{"compound": "gas-phase ligand exchange RuCp2 + AlCl3 → RuCpCl + AlCpCl2", "method": "ωB97X-D3(BJ)", "singlet TS entropy with respect to the isolated reactants (step 1 of 2, 298 K, 1 bar) [J/(mol K)]": -158.2, "zero-point part of the activation enthalpy with respect to the separated reactants in step 1 of the 2-step singlet mechanism [kJ/mol]": 0.0}
{"compound": "the gas-phase ligand exchange GaF3 + AlH3 → GaHF2 + AlH2F", "method": "ωB97X-D3(BJ)", "singlet TS entropy with respect to the isolated reactants (step 2 of 2, 298 K, 1 bar) [J/(mol K)]": -125.4, "zero-point part of the activation enthalpy with respect to the separated reactants in step 2 of the 2-step singlet mechanism [kJ/mol]": 7.8}
{"compound": "gas-phase reaction HfCpCl3 + Si(NH2)4 → Hf(NH2)Cl3 + Si(NH2)3(cyclo[CHCHCHCHCH])", "system": "second reactant: a molecular model of an amino group; surface modeled: silicon nitride", "method": "ωB97X-D3(BJ)", "remark": "another of the model's groups binds in the highest saddle, which may lie too low", "singlet TS entropy with respect to the isolated reactants (step 1 of 2, 298 K, 1 bar) [J/(mol K)]": -213.9, "zero-point part of the activation enthalpy with respect to the separated reactants in step 1 of the 2-step singlet mechanism [kJ/mol]": 8.8}
{"compound": "gas-phase oxidative addition of Si2H6 to Rh(acac) to form Rh(SiH3)2(acac)", "system": "acac: acetylacetonate", "method": "ωB97X-D3(BJ)", "remark": "a ground state's spin is unsure", "singlet TS entropy with respect to the isolated reactants (step 2 of 2, 298 K, 1 bar) [J/(mol K)]": -193.9, "zero-point part of the activation enthalpy with respect to the separated reactants in step 2 of the 2-step singlet mechanism [kJ/mol]": 8.5}
{"compound": "the gas-phase ligand exchange RhCl(CO)2 + SiH(CH3)3 → RhH(CO)2 + SiCl(CH3)3", "method": "ωB97X-D3(BJ)", "singlet TS entropy with respect to the isolated reactants (step 2 of 2, 298 K, 1 bar) [J/(mol K)]": -180.0, "zero-point part of the activation enthalpy with respect to the separated reactants in step 2 of the 2-step singlet mechanism [kJ/mol]": 1.4}
{"compound": "the gas-phase silylation Rh(CH2CHCH2)(CO)2 + SiH4 → Rh(SiH3)(CO)2 + CH3CHCH2", "method": "ωB97X-D3(BJ)", "singlet TS entropy with respect to the isolated reactants (step 2 of 2, 298 K, 1 bar) [J/(mol K)]": -140.5, "zero-point part of the activation enthalpy with respect to the separated reactants in step 2 of the 2-step singlet mechanism [kJ/mol]": 3.2}
{"compound": "gas-phase oxidative addition WCp2 + CH4 → WH(CH3)Cp2", "method": "ωB97X-D3(BJ)", "singlet TS entropy with respect to the isolated reactants (step 2 of 2, 298 K, 1 bar) [J/(mol K)]": -169.5, "zero-point part of the activation enthalpy with respect to the separated reactants in step 2 of the 2-step singlet mechanism [kJ/mol]": 5.6}
{"compound": "gas-phase addition pathway from WOCl4 + BCl3 to W(BCl2O)Cl5", "method": "ωB97X-D3(BJ)", "singlet TS entropy with respect to the isolated reactants (step 1 of 2, 298 K, 1 bar) [J/(mol K)]": -169.6, "zero-point part of the activation enthalpy with respect to the separated reactants in step 1 of the 2-step singlet mechanism [kJ/mol]": 0.9}
{"compound": "gas-phase oxidative addition NbCp(CO)3 + H2 → NbH2Cp(CO)3", "method": "ωB97X-D3(BJ)", "singlet TS entropy with respect to the isolated reactants (step 2 of 2, 298 K, 1 bar) [J/(mol K)]": -122.6, "zero-point part of the activation enthalpy with respect to the separated reactants in step 2 of the 2-step singlet mechanism [kJ/mol]": 8.0}
{"compound": "gas-phase reaction of RhCl(CO) with N2H4 giving the oxidative-addition product Rh(NH2)2Cl(CO)", "method": "ωB97X-D3(BJ)", "transition-state entropy at 298 K and 1 bar (relative to the separated reactants, triplet path) [J/(mol K)]": -149.6, "zero-point contribution to the transition-state enthalpy (relative to the separated reactants, triplet path) [kJ/mol]": -3.5}
{"compound": "the gas-phase reaction Ru(cyclo[CHCHCHCHN])(EtCp) + Si(NH2)4 → Ru(EtCp)(NH2) + Si(NH2)3(cyclo[NCHCHCHCH])", "system": "second reactant: a molecular model of an amino group; surface modeled: silicon nitride", "method": "ωB97X-D3(BJ)", "singlet TS entropy with respect to the isolated reactants (step 2 of 2, 298 K, 1 bar) [J/(mol K)]": -194.7, "zero-point part of the activation enthalpy with respect to the separated reactants in step 2 of the 2-step singlet mechanism [kJ/mol]": 6.6}
{"compound": "gas-phase ligand exchange CoCp2 + AlCl3 → CoCpCl + AlCpCl2", "method": "ωB97X-D3(BJ)", "remark": "spin-contaminated", "transition-state entropy at 298 K and 1 bar (relative to the separated reactants, doublet path, step 2 of 2) [J/(mol K)]": -174.2, "zero-point contribution to the transition-state enthalpy (relative to the separated reactants, doublet path, step 2 of 2) [kJ/mol]": 2.9}
{"compound": "gas-phase reaction of Co(CH2CHCH2)(CO)2 with SiH4 giving the oxidative-addition product CoH(CH2CHCH2)(SiH3)(CO)2", "method": "ωB97X-D3(BJ)", "transition-state entropy at 298 K and 1 bar (relative to the separated reactants, singlet path) [J/(mol K)]": -156.6, "zero-point contribution to the transition-state enthalpy (relative to the separated reactants, singlet path) [kJ/mol]": 9.3}
{"compound": "gas-phase ligand exchange Ru(EtCp)2 + AlH3 → RuH(EtCp) + AlH2(EtCp)", "method": "ωB97X-D3(BJ)", "singlet TS entropy with respect to the isolated reactants (step 1 of 2, 298 K, 1 bar) [J/(mol K)]": -151.7, "zero-point part of the activation enthalpy with respect to the separated reactants in step 1 of the 2-step singlet mechanism [kJ/mol]": 5.2}
{"compound": "the gas-phase silylation IrCl(CO)3 + SiH4 → Ir(SiH3)(CO)3 + HCl", "method": "ωB97X-D3(BJ)", "singlet TS entropy with respect to the isolated reactants (step 2 of 2, 298 K, 1 bar) [J/(mol K)]": -136.9, "zero-point part of the activation enthalpy with respect to the separated reactants in step 2 of the 2-step singlet mechanism [kJ/mol]": -2.6}
{"compound": "bimolecular gas-phase insertion step SiH2 + Ti(CH3)Cl3 → Ti(SiH2Cl)(CH3)Cl2", "method": "ωB97X-D3(BJ)", "singlet TS entropy with respect to the isolated reactants (step 2 of 2, 298 K, 1 bar) [J/(mol K)]": -156.5, "zero-point part of the activation enthalpy with respect to the separated reactants in step 2 of the 2-step singlet mechanism [kJ/mol]": 12.7}
{"compound": "gas-phase reaction of Pt(CH3)2(CO) with H2 giving the oxidative-addition product PtH2(CH3)2(CO)", "method": "ωB97X-D3(BJ)", "transition-state entropy at 298 K and 1 bar (relative to the separated reactants, triplet path, step 2 of 2) [J/(mol K)]": -95.6, "zero-point contribution to the transition-state enthalpy (relative to the separated reactants, triplet path, step 2 of 2) [kJ/mol]": 3.0}
{"compound": "gas-phase ligand exchange Ir(acac)(CO)2 + AlCl3 → IrCl(CO)2 + Al(acac)Cl2", "system": "acac: acetylacetonate", "method": "ωB97X-D3(BJ)", "singlet TS entropy with respect to the isolated reactants (step 2 of 2, 298 K, 1 bar) [J/(mol K)]": -184.5, "zero-point part of the activation enthalpy with respect to the separated reactants in step 2 of the 2-step singlet mechanism [kJ/mol]": 3.2}
{"compound": "gas-phase reaction of RhH(CO)3 with H2 giving the oxidative-addition product RhH3(CO)3", "method": "ωB97X-D3(BJ)", "singlet TS entropy with respect to the isolated reactants (step 2 of 2, 298 K, 1 bar) [J/(mol K)]": -119.7, "zero-point part of the activation enthalpy with respect to the separated reactants in step 2 of the 2-step singlet mechanism [kJ/mol]": 12.2}
{"compound": "the gas-phase addition MoO2Br2 + HCHO → Mo(HCOO)(OH)Br2", "method": "ωB97X-D3(BJ)", "singlet TS entropy with respect to the isolated reactants (step 1 of 2, 298 K, 1 bar) [J/(mol K)]": -165.1, "zero-point part of the activation enthalpy with respect to the separated reactants in step 1 of the 2-step singlet mechanism [kJ/mol]": 8.3}
{"compound": "reaction of IrF6 with HCl to form IrClF5 and HF in the gas phase", "method": "ωB97X-D3(BJ)", "transition-state entropy at 298 K and 1 bar (relative to the separated reactants, quartet path, step 2 of 2) [J/(mol K)]": -97.0, "zero-point contribution to the transition-state enthalpy (relative to the separated reactants, quartet path, step 2 of 2) [kJ/mol]": 6.5}
{"compound": "gas-phase ligand-exchange reaction Co(CH2CHCH2)(CO)3 + SiH3N(CH3)2 → Co(N(CH3)2)(CO)3 + SiH3CH2CHCH2", "method": "ωB97X-D3(BJ)", "transition-state entropy at 298 K and 1 bar (relative to the separated reactants, singlet path) [J/(mol K)]": -210.3, "zero-point contribution to the transition-state enthalpy (relative to the separated reactants, singlet path) [kJ/mol]": 5.7}
{"compound": "gas-phase silylation Rh(acac)(cod) + Si2H6 → Rh(SiH3)(cod) + SiH3OC(CH3)(CHC(CH3)(O))", "system": "acac: acetylacetonate, cod: 1,5-cyclooctadiene", "method": "ωB97X-D3(BJ)", "singlet TS entropy with respect to the isolated reactants (step 2 of 2, 298 K, 1 bar) [J/(mol K)]": -182.7, "zero-point part of the activation enthalpy with respect to the separated reactants in step 2 of the 2-step singlet mechanism [kJ/mol]": 8.0}
{"compound": "gas-phase reaction of RhCl(CO) with SiH2Cl2 giving the oxidative-addition product RhH(SiHCl2)Cl(CO)", "method": "ωB97X-D3(BJ)", "transition-state entropy at 298 K and 1 bar (relative to the separated reactants, triplet path, step 2 of 2) [J/(mol K)]": -143.8, "zero-point contribution to the transition-state enthalpy (relative to the separated reactants, triplet path, step 2 of 2) [kJ/mol]": -6.3}